Simulation summary

Within rev-vdW-DF2//r2SCAN+rVV10, the reaction NH3(g) + H* → NH2* + H2(g) (exchange with a surface group; the molecule's H atom bonds to the surface group's H atom, and the rest of the molecule stays on the surface) at a surface In atom on otherwise clean (10$\bar{1}$0)-oriented InN surface (1.61 nm² cell) (remark: not checked against measurements) is found to have an adsorption energy before reaction (negative if bound) of -1.39 eV, an E(separated products) − E(separated reactants) of -0.32 eV, a reaction energy from separated reactants to adsorbed products, before desorption of -0.41 eV and an energy cost of desorbing the gaseous product from the surface of 0.09 eV.
Within HSE06-D3(BJ)//r2SCAN+rVV10, the etch step F2(g) → F (on a further Ge) + F (on the site's own Ge), with none of the surface's bonds parted, though Si-Ge is stretched to 2.9 Å (the first reaction of F2 near the Ge-Si dimer bond of (*Ge)2(*SiF)GeF) on Si$_{0.5}$Ge$_{0.5}$(100)-(2×1), with one F on each dimer atom (1.22 nm² cell) (remark: not checked against measurements; one random arrangement of the alloy) is found to have an adsorption energy before reaction (negative if bound) of 0.00 eV.
The reaction SiH2(g) + Cl* → SiH2Cl* (insertion in a surface bond) at a surface Sn atom next to Ge on Ge(001)-(2×1)-Cl surface (2.56 nm² cell) was studied in RPBE//r2SCAN+rVV10 (remark: not checked against measurements; a structure isn't fully relaxed), where its adsorption energy before reaction (negative if bound) equals -1.10 eV and its reaction energy relative to the separated reactants equals -2.68 eV.
The etch step (*NH)SiF3 + HF(g) → *NH2 + SiF4(g) (HF breaking the last Si-N back bond) on (101)-oriented α-cristobalite SiO$_2$ with 4.9 single surface silanol groups per square nanometer (1.63 nm² cell) was studied in HSE06-D3(BJ)//r2SCAN+rVV10 (remark: not checked against measurements; the reference surface relaxed to a lower form), where its reactant adsorption energy (negative if bound) equals -0.56 eV, its net energy change from isolated reactants to isolated products equals -0.30 eV, its energy of the separated products relative to the separated reactants for the best site found equals -0.44 eV, its reaction energy from separated reactants to adsorbed products equals -0.63 eV and its energy required to desorb the volatile reaction product equals 0.33 eV.